Simulation summary

compound  symmetry  theory  result
La2CoMnO6  R-3  GGA-PBEsol  elastic constant C13 127.8 GPa; elastic constant C33 290.0 GPa; elastic constant C44 62.64 GPa; largest spin moment on one atom 2.619 μB; Poisson's ratio (Hill average) 0.385; longitudinal speed of sound in a polycrystal 5.779 km/s
Ni₅Pd₂Fe  I4/mmm, No. 139  GGA-PBEsol  elastic constant C13 180.0 GPa; elastic constant C33 281.1 GPa; elastic constant C44 128.7 GPa; largest spin moment on one atom 2.858 μB; Poisson's ratio (Hill average) 0.310; longitudinal speed of sound in a polycrystal 5.845 km/s
GaZnCuIr  I4̄m2, No. 119  GGA-PBEsol  elastic constant C13 170.7 GPa; elastic constant C33 238.2 GPa; elastic constant C44 71.22 GPa; Poisson's ratio (Hill average) 0.358; longitudinal speed of sound in a polycrystal 4.653 km/s; transverse speed of sound in a polycrystal 2.188 km/s
CoRu₃V₄  P4/mmm, No. 123  GGA-PBEsol  elastic constant C13 213.6 GPa; elastic constant C33 329.7 GPa; elastic constant C44 104.3 GPa; largest spin moment on one atom 0.933 μB; Poisson's ratio (Hill average) 0.356; longitudinal speed of sound in a polycrystal 6.340 km/s
CoFeSi  P6̄2m, No. 189  r²SCAN  elastic constant C13 164.5 GPa; elastic constant C33 262.6 GPa; elastic constant C44 136.7 GPa; largest spin moment on one atom 2.597 μB; Poisson's ratio (Hill average) 0.287; longitudinal speed of sound in a polycrystal 6.986 km/s
SrBaLi₂Sb₂  P3̄m1, No. 164  GGA-PBEsol  elastic constant C13 22.03 GPa; elastic constant C33 43.14 GPa; elastic constant C44 29.96 GPa; Poisson's ratio (Hill average) 0.192; longitudinal speed of sound in a polycrystal 3.865 km/s; transverse speed of sound in a polycrystal 2.386 km/s
NiAgCu2  R-3m  GGA-PBEsol  elastic constant C13 105.3 GPa; elastic constant C33 268.5 GPa; elastic constant C44 47.20 GPa; Poisson's ratio (Hill average) 0.343; longitudinal speed of sound in a polycrystal 4.954 km/s; transverse speed of sound in a polycrystal 2.420 km/s
ZnNiRhHf  I4̄m2, No. 119  GGA-PBEsol  elastic constant C13 167.3 GPa; elastic constant C33 242.4 GPa; elastic constant C44 90.80 GPa; Poisson's ratio (Hill average) 0.347; longitudinal speed of sound in a polycrystal 4.771 km/s; transverse speed of sound in a polycrystal 2.308 km/s
AgBa₂Si  R3m, No. 160  GGA-PBEsol  elastic constant C13 3.32 GPa; elastic constant C33 21.11 GPa; elastic constant C44 1.67 GPa; Poisson's ratio (Hill average) 0.288
Cd₅SSe₄  I4̄, No. 82  GGA-PBEsol  elastic constant C13 47.82 GPa; elastic constant C33 65.81 GPa; elastic constant C44 23.16 GPa; Poisson's ratio (Hill average) 0.366; longitudinal speed of sound in a polycrystal 3.686 km/s; transverse speed of sound in a polycrystal 1.695 km/s
IrNaS₂  P3̄m1, No. 164  vdW-DF3-opt2  elastic constant C13 41.27 GPa; elastic constant C33 97.12 GPa; elastic constant C44 30.24 GPa; Poisson's ratio (Hill average) 0.273; longitudinal speed of sound in a polycrystal 4.542 km/s; transverse speed of sound in a polycrystal 2.539 km/s
Cd₅Se₄Te  I4̄, No. 82  GGA-PBEsol  elastic constant C13 43.76 GPa; elastic constant C33 61.30 GPa; elastic constant C44 21.81 GPa; Poisson's ratio (Hill average) 0.362; longitudinal speed of sound in a polycrystal 3.495 km/s; transverse speed of sound in a polycrystal 1.627 km/s
SrBaSe₂O₈  R3̄, No. 148  GGA-PBEsol  elastic constant C13 33.40 GPa; elastic constant C33 49.78 GPa; elastic constant C44 30.73 GPa; Poisson's ratio (Hill average) 0.315
LiBrF₄  I4̄, No. 82  GGA-PBEsol  elastic constant C13 6.60 GPa; elastic constant C33 7.97 GPa; elastic constant C44 3.11 GPa; Poisson's ratio (Hill average) 0.280
FeCo4Al3  P4/mmm  r²SCAN  elastic constant C13 132.6 GPa; elastic constant C33 295.2 GPa; elastic constant C44 158.6 GPa; largest spin moment on one atom 3.047 μB; Poisson's ratio (Hill average) 0.225; longitudinal speed of sound in a polycrystal 7.312 km/s
Li₂Ba₂SbBi  P6̄m2, No. 187  GGA-PBEsol  elastic constant C13 19.92 GPa; elastic constant C33 42.43 GPa; elastic constant C44 26.80 GPa; Poisson's ratio (Hill average) 0.195; longitudinal speed of sound in a polycrystal 3.410 km/s; transverse speed of sound in a polycrystal 2.100 km/s